a TaNi$_4$Ga(010) slab [C2/m, No. 12] (slab thickness = 3.9 Å) was studied in HSEsol, where its DOS near E$_F$ (about ±0.2 eV) equals 0.480 states/eV per atom.
a BaSr$_4$Ca$_8$(100) slab [C2/m, No. 12] (slab thickness = 6.3 Å) was studied in r2SCAN meta-GGA, where its DOS near E$_F$ (about ±0.2 eV) equals 1.273 states/eV per atom.
Within DFT (PBEsol), a RhPt$_3$(111) slab [Pm$\bar{3}$m, No. 221] (slab thickness = 6.7 Å) is found to have a DOS near E$_F$ (about ±0.2 eV) of 2.238 states/eV per atom.
The (101) surface of Zn2In3 [P4/mbm] (12.6 Å film) was studied in r2SCAN meta-GGA (remark: doubtful), where its DOS near E$_F$ (about ±0.2 eV) equals 0.407 states/eV per atom.
The (100) surface of Ca3Ir2B [C2/c] (4.5 Å film) was studied in HSE06 hybrid DFT, where its DOS near E$_F$ (about ±0.2 eV) equals 0.351 states/eV per atom.
Within r2SCAN+rVV10, a sheet of NiSe [P-3m1] (1 layer) is found to have a DOS near E$_F$ (about ±0.2 eV) of 0.743 states/eV per atom.
a dihafnium selenide(10$\bar{1}$0) slab [P6$_3$/mmc, No. 194] (slab thickness = 11.8 Å) was studied in r2SCAN meta-GGA, where its DOS near E$_F$ (about ±0.2 eV) equals 0.680 states/eV per atom.
Within MS2, a BaMgAuGa$_2$(100) slab [Imm2, No. 44] (slab thickness = 11.1 Å) is found to have a DOS near E$_F$ (about ±0.2 eV) of 0.674 states/eV per atom.
Within r2SCAN+SOC, a MgTiTa(110) slab [P4/nmm, No. 129] (slab thickness = 4.6 Å) is found to have a DOS near E$_F$ (about ±0.2 eV) of 1.521 states/eV per atom.
Within r2SCAN+SOC, NbWMo$_2$ [F$\bar{4}$3m, No. 216] is found to have a DOS near E$_F$ (about ±0.2 eV) of 0.419 states/eV per atom and a Fermi velocity averaged over the Fermi surface of 7.292 10⁵ m/s.
Within HSE06 hybrid DFT, a Sc$_2$FeAg(110) slab [P4/mmm, No. 123] (slab thickness = 8.8 Å) (remark: doubtful) is found to have a DOS near E$_F$ (about ±0.2 eV) of 0.568 states/eV per atom.
Within r2SCAN meta-GGA, Pt2PdTe6 [P-31m] is found to have a DOS near E$_F$ (about ±0.2 eV) of 0.342 states/eV per atom.
an YPd$_2$Ga(100) slab [Pnma, No. 62] (slab thickness = 10.9 Å) was studied in r2SCAN+SOC, where its DOS near E$_F$ (about ±0.2 eV) equals 0.577 states/eV per atom.
a CuZnBi(110) slab [F$\bar{4}$3m, No. 216] (slab thickness = 4.4 Å) was studied in DFT (PBEsol) (remark: doubtful), where its DOS near E$_F$ (about ±0.2 eV) equals 0.251 states/eV per atom.
The (010) surface of Mg2Cu [Fddd] (6.7 Å film) was studied in r2SCAN meta-GGA, where its DOS near E$_F$ (about ±0.2 eV) equals 0.490 states/eV per atom.
Within vdW-DF2, a MgSc$_2$Se(11$\bar{2}$0) slab [R$\bar{3}$m, No. 166] (slab thickness = 9.0 Å) is found to have a DOS near E$_F$ (about ±0.2 eV) of 0.960 states/eV per atom.